Simulation summary

Task: estimate the DFT (r2SCAN) result for marcasite-type nickel diselenide in Pnnm.
Answer: ρ_calc 6.43 g cm⁻³, decomposition energy ΔEd (compound minus competing phases) -36 meV per atom and cohesive energy per atom 3.56 eV atom⁻¹
Experimentally, it has a density of 6.72 g/cm³ (kullerudite, calculated from cell, X-ray).

Q: What does DFT (r2SCAN) give for cubic rubidium magnesium fluoride?
A: The ρ_calc is 4.16 g cm⁻³, the decomposition energy ΔEd (compound minus competing phases) is -15 meV per atom and the cohesive energy per atom is 4.55 eV atom⁻¹.

Q: What does DFT (r2SCAN) give for cubic LuMnRhPd in F-43m?
A: The ρ_calc is 10.83 g cm⁻³, the decomposition energy ΔEd (compound minus competing phases) is 63 meV per atom, the cohesive energy per atom is 4.99 eV atom⁻¹ and the N(EF) is 0.43 per eV per atom.

Task: estimate the r2SCAN+rVV10 result for rhombohedral InIr2NbS6 in R3.
Answer: ρ_calc 5.85 g cm⁻³, decomposition energy ΔEd (compound minus competing phases) 219 meV per atom and cohesive energy per atom 4.89 eV atom⁻¹

Task: estimate the DFT (PBE) result for orthorhombic Cs2ZrTe3 in Cmcm.
Answer: ρ_calc 3.59 g cm⁻³, decomposition energy ΔEd (compound minus competing phases) 87 meV per atom and cohesive energy per atom 3.47 eV atom⁻¹

Q: What does DFT (r2SCAN) give for tetragonal MnCoZnGe in I-4m2?
A: The ρ_calc is 8.04 g cm⁻³, the cohesive energy per atom is 3.34 eV atom⁻¹ and the N(EF) is 0.274 per eV per atom.

Q: What does DFT (r2SCAN) give for tetragonal sodium yttrium molybdate in P422?
A: The ρ_calc is 4.80 g cm⁻³, the decomposition energy ΔEd (compound minus competing phases) is 40 meV per atom and the cohesive energy per atom is 5.85 eV atom⁻¹.

Task: estimate the r2SCAN+rVV10 result for trigonal Cu3BrCl2 in P3m1.
Answer: ρ_calc 4.74 g cm⁻³, decomposition energy ΔEd (compound minus competing phases) 24 meV per atom and cohesive energy per atom 3.23 eV atom⁻¹

Q: What does DFT (r2SCAN) give for orthorhombic YMnRu in Imma?
A: The ρ_calc is 7.50 g cm⁻³, the cohesive energy per atom is 4.84 eV atom⁻¹ and the N(EF) is 0.705 per eV per atom.

Task: estimate the DFT (r2SCAN) result for orthorhombic PbSnS2 in Pmc21.
Answer: ρ_calc 6.21 g cm⁻³, decomposition energy ΔEd (compound minus competing phases) -1 meV per atom and cohesive energy per atom 3.57 eV atom⁻¹
In experiments on PbSnS2 (teallite, Pnma), the density is 6.36 g/cm³.

Q: What does r2SCAN+U+rVV10 give for trigonal Cs2MnFeCl6 in P-3m1?
A: The ρ_calc is 3.59 g cm⁻³ and the decomposition energy ΔEd (compound minus competing phases) is 0 meV per atom.

Q: What does DFT (PBE) give for MgCu2-type SrAl2 in Fd-3m?
A: The ρ_calc is 3.31 g cm⁻³, the decomposition energy ΔEd (compound minus competing phases) is 7 meV per atom, the cohesive energy per atom is 3.08 eV atom⁻¹ and the N(EF) is 0.49 per eV per atom.
When SrAl2 (orthorhombic, Imma) is measured, the density is 3.12 g/cm³.

Q: What does DFT (r2SCAN) give for trigonal sodium lanthanum oxide in P3m1?
A: The ρ_calc is 4.55 g cm⁻³ and the cohesive energy per atom is 5.49 eV atom⁻¹.

Q: What does DFT (r2SCAN) give for orthorhombic K2SrSn4 in Cmcm?
A: The ρ_calc is 3.58 g cm⁻³ and the cohesive energy per atom is 2.68 eV atom⁻¹.

Task: estimate the DFT (r2SCAN) result for monoclinic Cs2ZnSiTe4 in C2.
Answer: ρ_calc 4.38 g cm⁻³, decomposition energy ΔEd (compound minus competing phases) -8 meV per atom and cohesive energy per atom 2.87 eV atom⁻¹

Task: estimate the DFT (PBE) result for SiO2 in I-43m.
Answer: ρ_calc 1.72 g cm⁻³, decomposition energy ΔEd (compound minus competing phases) 6 meV per atom and cohesive energy per atom 6.38 eV atom⁻¹
In experiments on SiO2 (amorphous, fused quartz fiber), the density is 2.2 g/cm³. In experiments on SiO2 (phase not stated), the cohesive energy is 1857 kJ/mol (atomisation enthalpy).

Q: What does DFT (r2SCAN) give for cubic ZrTiRe2 in Fm-3m?
A: The ρ_calc is 12.99 g cm⁻³, the cohesive energy per atom is 6.65 eV atom⁻¹ and the N(EF) is 0.62 per eV per atom.

Task: estimate the DFT (r2SCAN) result for monoclinic Sc4Sn3S12 in P2/m.
Answer: ρ_calc 3.48 g cm⁻³ and cohesive energy per atom 4.56 eV atom⁻¹

Task: estimate the DFT (r2SCAN) result for rhombohedral Sr3Pt17Au5 in R3m.
Answer: ρ_calc 16.29 g cm⁻³, cohesive energy per atom 5.15 eV atom⁻¹ and N(EF) 0.751 per eV per atom

Task: estimate the DFT (r2SCAN) result for trigonal Li3Mg3As2P in P3m1.
Answer: ρ_calc 2.67 g cm⁻³, decomposition energy ΔEd (compound minus competing phases) 3 meV per atom and cohesive energy per atom 3.00 eV atom⁻¹

Task: estimate the DFT (r2SCAN) result for tetragonal magnesium thioaluminate in I-4.
Answer: ρ_calc 2.21 g cm⁻³, decomposition energy ΔEd (compound minus competing phases) 6 meV per atom and cohesive energy per atom 4.35 eV atom⁻¹

Q: What does r2SCAN+U give for orthorhombic SrMnO2 in Pnma?
A: The ρ_calc is 5.24 g cm⁻³ and the decomposition energy ΔEd (compound minus competing phases) is -20 meV per atom.

Task: estimate the r2SCAN+D4 result for α-molybdenum trichloride in C2/m.
Answer: ρ_calc 3.63 g cm⁻³ and decomposition energy ΔEd (compound minus competing phases) -84 meV per atom
Experiment gives MoCl3 (C2/m) a density of 3.74 g/cm³ (α).

Q: What does r2SCAN+U give for tetragonal Li2CaCrO4 in I-42m?
A: The ρ_calc is 3.27 g cm⁻³ and the decomposition energy ΔEd (compound minus competing phases) is 40 meV per atom.